First-principles data

DFT-HSE06 gives Cu2HgGeTe3Se (Cm) (remark: doubtful) a calculated band gap of 0.3 eV.

HISS predicts that orthorhombic Sc$_6$Pd$_3$LiAg$_2$ (Immm, No. 71) has a density of states N(E) averaged over approximately E$_F$ ± 0.4 eV of 0.516 states/eV per atom and an E$_{mix}$ (ref. Sc$_2$PdAg and Sc$_2$PdLi, both Fm$\bar{3}$m) of -2.038 meV per atom.

r²SCAN+D3(BJ) predicts that tetragonal B$_2$PAs (P$\bar{4}$m2, No. 115) has a calculated direct gap E$_g$,dir of 1.482 eV.

DFT-r2SCAN predicts that orthorhombic TiVW$_2$ (Cmmm, No. 65) has a D$_{calc}$ of 12.66 g/cm³, an average nearest-neighbor distance ⟨d$_{NN}$⟩ of 2.636 Å, a lattice parameter a of 3.125 Å, a b-axis length of 4.517 Å, a lattice parameter c of 8.666 Å and a mean Ti-site bond distance (CN = 14) of 2.926 Å.